Computed values

tetragonal Ag₁₂InAl₃ (space group P4/mmm, #123) | HSE06 (remark: doubtful) | density of states within about 0.4 eV of the Fermi energy: 0.277 states/eV per atom
PtCoGe, thin (010)-oriented layer, with a thickness of about 9 Å, orientation given in the ordered crystal's own axes | r2SCAN | calculated energy band gap: 0.0 eV